First-principles data

Compound & Space group & Theory & Result \\
\hline
C3H16N2O8P2 & C2/c & r2SCAN+rVV10 & mean Bader charge (C) 0.20 e; mean Bader charge (H) 0.38 e; mean Bader charge (P) 3.87 e; mean Bader charge (O) -1.51 e; mean Bader charge (N) -1.17 e \\
CsRb3Mg2Sn2 & Pm & r²SCAN & mean Bader charge (Cs) 0.64 e; mean Bader charge (Rb) 0.70 e; mean Bader charge (Mg) 1.05 e; mean Bader charge (Sn) -2.43 e \\
Y3PtSe2 & Fddd & r²SCAN & mean Bader charge (Y) 1.79 e; mean Bader charge (Pt) -2.37 e; mean Bader charge (Se) -1.51 e \\
HfZrPt & Fmmm & r²SCAN & mean Bader charge (Hf) 1.00 e; mean Bader charge (Zr) 0.99 e; mean Bader charge (Pt) -2.00 e \\
Mg3IrAg2In3 & P-62m & r²SCAN & mean Bader charge (Mg) 1.57 e; mean Bader charge (Ir) -2.53 e; mean Bader charge (Ag) -0.83 e; mean Bader charge (In) -0.17 e \\
Sr4Ga2Si5 & P2/m & r²SCAN & mean Bader charge (Sr) 1.35 e; mean Bader charge (Ga) -0.50 e; mean Bader charge (Si) -0.88 e \\
SmPtGa & Pnma & r²SCAN & mean Bader charge (Sm) 1.58 e; mean Bader charge (Pt) -1.68 e; mean Bader charge (Ga) 0.10 e \\
BaGe2P2 & P42mc & r²SCAN & mean Bader charge (Ba) 1.41 e; mean Bader charge (Ge) 0.33 e; mean Bader charge (P) -1.03 e \\
Ni(H3PO4)2(H2PO4)2 & P-1 & r2SCAN+U+rVV10 & mean Bader charge (Ni) 1.46 e; mean Bader charge (H) 0.67 e; mean Bader charge (P) 3.89 e; mean Bader charge (O) -1.48 e \\
C13H12ClN3O3S & P-1 & r2SCAN+rVV10 & mean Bader charge (C) 0.25 e; mean Bader charge (H) 0.16 e; mean Bader charge (O) -1.34 e; mean Bader charge (N) -1.36 e; mean Bader charge (S) 3.14 e; mean Bader charge (Cl) -0.24 e \\
C16H20N6O8Zn & P-1 & r2SCAN+rVV10 & mean Bader charge (Zn) 1.38 e; mean Bader charge (C) 0.48 e; mean Bader charge (O) -1.26 e; mean Bader charge (N) -1.00 e; mean Bader charge (H) 0.35 e \\
V3Co4Zn & P4/mmm & r²SCAN & mean Bader charge (V) 0.98 e; mean Bader charge (Co) -0.73 e; mean Bader charge (Zn) 0.00 e \\
TiAuGa & F-43m & r²SCAN & mean Bader charge (Ti) 1.55 e; mean Bader charge (Au) -1.77 e; mean Bader charge (Ga) 0.22 e \\
Fr2TlCuBr6 & Fm-3m & r2SCAN+rVV10 & mean Bader charge (Fr) 0.86 e; mean Bader charge (Tl) 0.96 e; mean Bader charge (Cu) 0.76 e; mean Bader charge (Br) -0.57 e \\
TiTaNi & Fddd & r²SCAN & mean Bader charge (Ti) 1.21 e; mean Bader charge (Ta) 0.14 e; mean Bader charge (Ni) -1.35 e \\
LaCrS3 & Pnma & r²SCAN & mean Bader charge (La) 1.92 e; mean Bader charge (Cr) 1.40 e; mean Bader charge (S) -1.11 e \\
C10H9N3O2 & P-1 & r2SCAN+rVV10 & mean Bader charge (C) 0.14 e; mean Bader charge (H) 0.09 e; mean Bader charge (O) -0.50 e; mean Bader charge (N) -0.41 e \\
CsB5O8 & P21/c & r²SCAN & mean Bader charge (Cs) 0.92 e; mean Bader charge (B) 2.43 e; mean Bader charge (O) -1.64 e \\
C2H6N4S2 & C2/c & r2SCAN+rVV10 & mean Bader charge (C) 0.88 e; mean Bader charge (H) 0.48 e; mean Bader charge (N) -1.09 e; mean Bader charge (S) -0.13 e \\
Fe3Si & I4/mmm & r²SCAN & mean Bader charge (Fe) 0.11 e; mean Bader charge (Si) -0.33 e \\
Zn3Al2 & R-3m & r²SCAN & mean Bader charge (Zn) -0.38 e; mean Bader charge (Al) 0.57 e \\
Y3Mg3RhGa2 & P-62m & r²SCAN & mean Bader charge (Y) 1.53 e; mean Bader charge (Mg) 1.38 e; mean Bader charge (Rh) -3.61 e; mean Bader charge (Ga) -2.56 e \\
Fr2NaMoCl6 & Fm-3m & r2SCAN+U+rVV10 & mean Bader charge (Fr) 0.88 e; mean Bader charge (Na) 0.89 e; mean Bader charge (Mo) 1.77 e; mean Bader charge (Cl) -0.74 e \\
Cs2PtSb2 & Cmcm & r2SCAN+rVV10 & mean Bader charge (Cs) 0.72 e; mean Bader charge (Pt) -0.85 e; mean Bader charge (Sb) -0.30 e \\
Na2Ce2Br7 & Imm2 & r2SCAN+U & mean Bader charge (Na) 0.90 e; mean Bader charge (Ce) 1.80 e; mean Bader charge (Br) -0.77 e \\
Sc5Pd2Al4 & Pbam & r²SCAN & mean Bader charge (Sc) 1.44 e; mean Bader charge (Pd) -2.04 e; mean Bader charge (Al) -0.78 e \\
SrMgPdZn2 & Imm2 & r²SCAN & mean Bader charge (Sr) 1.37 e; mean Bader charge (Mg) 1.42 e; mean Bader charge (Pd) -1.53 e; mean Bader charge (Zn) -0.63 e \\
Na2HgPdF6 & P1 & r²SCAN & mean Bader charge (Na) 0.91 e; mean Bader charge (Hg) 1.30 e; mean Bader charge (Pd) 1.11 e; mean Bader charge (F) -0.71 e \\
Ca3AgAl3 & C2/m & r²SCAN & mean Bader charge (Ca) 1.34 e; mean Bader charge (Ag) -1.68 e; mean Bader charge (Al) -0.78 e \\
Y3NiZn3Ge2 & P-62m & r²SCAN & mean Bader charge (Y) 1.61 e; mean Bader charge (Ni) -1.03 e; mean Bader charge (Zn) -0.22 e; mean Bader charge (Ge) -1.57 e \\
Cs3NdPm2S6 & C2/m & r2SCAN+rVV10 & mean Bader charge (Cs) 0.79 e; mean Bader charge (Nd) 1.97 e; mean Bader charge (Pm) 1.96 e; mean Bader charge (S) -1.37 e \\
NaSrInBr4 & Imma & r2SCAN+rVV10 & mean Bader charge (Na) 0.87 e; mean Bader charge (Sr) 1.61 e; mean Bader charge (In) 0.72 e; mean Bader charge (Br) -0.80 e \\